CH adsorbed on Si-terminated IrSi(011) (axes b < a < c) | optB88-vdW//rev-vdW-DF2 (remark: the same calculation in rev-vdW-DF2 missed its lab check) | energy of formation from CH₄(g) and H₂(g) 1.89 eV
amorphous InGaZnO4 of low density (5.53 g/cm³), In atom (with a share of the trapped electrons; neighbours O at 2.15, 2.22, 2.32 and 2.33 Å; nearest metal In at 2.92 Å; 2.92 Å from the defect) at interstitial H (charge -1; as a hydroxyl; nearest metals In at 2.5 Å, In at 2.7 Å, Zn at 2.7 Å, In at 2.7 Å and In at 2.9 Å) | r2SCAN (remark: not checked against measurements; a learned potential made the glass; metals trap two of the electrons, and in HSE06 such forms are almost never as stable as charge +1; includes a lasting rearrangement of the glass; without the cell's charged background, about 0.2 eV higher per unit of positive charge; with the core hole its sign may differ) | In 1s binding energy shift in the initial-state approximation, relative to the In mean in the pristine film 0.32 eV | defect-induced initial-state shift in the In 1s binding energy of the same atom -0.03 eV